* Ta2Fe3Rh (P63/mmc): r2SCAN meta-GGA mean Bader effective charge QB of Ta 0.94 e, mean Bader effective charge QB of Fe -0.19 e, mean Bader effective charge QB of Rh -1.32 e
* CrTiSe3 (P21/m, no. 11): r2SCAN meta-GGA mean Bader effective charge QB of Cr 1.22 e, mean Bader effective charge QB of Ti 1.60 e, mean Bader effective charge QB of Se -0.94 e
* Nb5Si2Sb (I4/mcm, no. 140): r2SCAN meta-GGA mean Bader effective charge QB of Nb 0.74 e, mean Bader effective charge QB of Si -1.20 e, mean Bader effective charge QB of Sb -1.29 e
* RbSb (P212121): r2SCAN+rVV10 mean Bader effective charge QB of Rb 0.74 e, mean Bader effective charge QB of Sb -0.74 e
* NbWSe4 (P-6m2, no. 187): r2SCAN+rVV10 mean Bader effective charge QB of Nb 1.49 e, mean Bader effective charge QB of W 1.20 e, mean Bader effective charge QB of Se -0.67 e
* LaPd3Ga9 (C2/m, no. 12): r2SCAN meta-GGA mean Bader effective charge QB of La 1.44 e, mean Bader effective charge QB of Pd -0.69 e, mean Bader effective charge QB of Ga 0.07 e
* SrLa2Pd (Cmcm, no. 63): r2SCAN meta-GGA mean Bader effective charge QB of Sr 1.08 e, mean Bader effective charge QB of La 0.44 e, mean Bader effective charge QB of Pd -1.97 e
* Cu3P2Se8 (P-3m1, no. 164): r2SCAN+rVV10 mean Bader effective charge QB of Cu 0.60 e, mean Bader effective charge QB of P 0.56 e, mean Bader effective charge QB of Se -0.36 e
* Nb3MoO8 (Cm, no. 8): r2SCAN+U mean Bader effective charge QB of Nb 2.59 e, mean Bader effective charge QB of Mo 2.03 e, mean Bader effective charge QB of O -1.23 e
* Zn2GaAl2 (C2/m, no. 12): r2SCAN meta-GGA mean Bader effective charge QB of Zn -0.30 e, mean Bader effective charge QB of Ga -0.39 e, mean Bader effective charge QB of Al 0.49 e
* VCoAs (Pnma, no. 62): r2SCAN meta-GGA mean Bader effective charge QB of V 1.11 e, mean Bader effective charge QB of Co -0.20 e, mean Bader effective charge QB of As -0.92 e
* YAu2Zn (Pnma, no. 62): r2SCAN meta-GGA mean Bader effective charge QB of Y 1.82 e, mean Bader effective charge QB of Au -1.03 e, mean Bader effective charge QB of Zn 0.24 e
* SrSc2Zn9 (R-3m, no. 166): r2SCAN meta-GGA mean Bader effective charge QB of Sr 1.29 e, mean Bader effective charge QB of Sc 1.47 e, mean Bader effective charge QB of Zn -0.47 e
* Zr2Nb4C3P3 (C2/c): r2SCAN meta-GGA mean Bader effective charge QB of Zr 1.80 e, mean Bader effective charge QB of Nb 1.56 e, mean Bader effective charge QB of C -1.93 e, mean Bader effective charge QB of P -1.35 e
* PdGaGe (F-43m, no. 216): r2SCAN meta-GGA mean Bader effective charge QB of Pd -0.77 e, mean Bader effective charge QB of Ga 0.57 e, mean Bader effective charge QB of Ge 0.20 e
* Mn6Co5Ru (Immm): r2SCAN meta-GGA mean Bader effective charge QB of Mn 0.50 e, mean Bader effective charge QB of Co -0.44 e, mean Bader effective charge QB of Ru -0.81 e
* La2Pd3Zn2 (C2/m): r2SCAN meta-GGA mean Bader effective charge QB of La 1.42 e, mean Bader effective charge QB of Pd -0.86 e, mean Bader effective charge QB of Zn -0.13 e
* La2NbIr4Si3 (P-4m2, no. 115): r2SCAN meta-GGA mean Bader effective charge QB of La 1.58 e, mean Bader effective charge QB of Nb 1.20 e, mean Bader effective charge QB of Ir -1.56 e, mean Bader effective charge QB of Si 0.64 e
* C16H13NO7Zn (P-1, no. 2): r2SCAN+rVV10 mean Bader effective charge QB of N -1.29 e, mean Bader effective charge QB of H 0.26 e, mean Bader effective charge QB of Zn 1.40 e, mean Bader effective charge QB of C 0.33 e, mean Bader effective charge QB of O -1.26 e
* Ag2CrO5 (C2/c, no. 15): r2SCAN meta-GGA mean Bader effective charge QB of Ag 1.07 e, mean Bader effective charge QB of Cr 2.18 e, mean Bader effective charge QB of O -0.87 e
* Rb2LaNpS4 (P2/m, no. 10): r2SCAN+rVV10 mean Bader effective charge QB of Rb 0.80 e, mean Bader effective charge QB of La 1.91 e, mean Bader effective charge QB of Np 1.90 e, mean Bader effective charge QB of S -1.35 e
* Cs2AgNbS4 (Fddd, no. 70): r2SCAN+rVV10 mean Bader effective charge QB of Cs 0.83 e, mean Bader effective charge QB of Ag 0.33 e, mean Bader effective charge QB of Nb 1.87 e, mean Bader effective charge QB of S -0.96 e
* Sc2CoCuC (P4/mmm, no. 123): r2SCAN meta-GGA mean Bader effective charge QB of Sc 1.62 e, mean Bader effective charge QB of Co -0.27 e, mean Bader effective charge QB of Cu -1.25 e, mean Bader effective charge QB of C -1.72 e
* TiTa2B2 (P4/mbm, no. 127): r2SCAN meta-GGA mean Bader effective charge QB of Ti 1.14 e, mean Bader effective charge QB of Ta 0.90 e, mean Bader effective charge QB of B -1.46 e
* Co5CuAl6 (Cmmm, no. 65): r2SCAN meta-GGA mean Bader effective charge QB of Co -2.03 e, mean Bader effective charge QB of Cu -1.43 e, mean Bader effective charge QB of Al 1.93 e
* Ba3Hf2VO9 (C2/m): r2SCAN+U mean Bader effective charge QB of Ba 1.57 e, mean Bader effective charge QB of Hf 2.66 e, mean Bader effective charge QB of V 2.23 e, mean Bader effective charge QB of O -1.36 e
* SrMgAg (Pnma): r2SCAN meta-GGA mean Bader effective charge QB of Sr 1.28 e, mean Bader effective charge QB of Mg 1.00 e, mean Bader effective charge QB of Ag -2.28 e
* Sr2U3S8 (C2/m): r2SCAN+rVV10 mean Bader effective charge QB of Sr 1.58 e, mean Bader effective charge QB of U 2.11 e, mean Bader effective charge QB of S -1.19 e
* Zr3RhAl3Si2 (P-62m, no. 189): r2SCAN meta-GGA mean Bader effective charge QB of Zr 1.40 e, mean Bader effective charge QB of Rh -3.59 e, mean Bader effective charge QB of Al 1.46 e, mean Bader effective charge QB of Si -2.50 e
* LaPdAuAl2 (P4/nmm, no. 129): r2SCAN meta-GGA mean Bader effective charge QB of La 1.60 e, mean Bader effective charge QB of Pd -1.76 e, mean Bader effective charge QB of Au -2.92 e, mean Bader effective charge QB of Al 1.54 e
* C35H30BrFN4O4 (P1, no. 1): r2SCAN+rVV10 mean Bader effective charge QB of C 0.22 e, mean Bader effective charge QB of H 0.07 e, mean Bader effective charge QB of O -1.21 e, mean Bader effective charge QB of N -1.06 e, mean Bader effective charge QB of Br -0.08 e, mean Bader effective charge QB of F -0.66 e
* Na2PbF6 (P42/mnm, no. 136): r2SCAN meta-GGA mean Bader effective charge QB of Na 0.91 e, mean Bader effective charge QB of Pb 2.51 e, mean Bader effective charge QB of F -0.72 e